DFT results

With r2SCAN, we obtain for the (11-20) face of Cd2PI in R3m, no. 160 (8.7-Å-thick slab) (remark: doubtful: it includes the strain energy of another functional's geometry) a surface energy σ of 0.27 J m-2.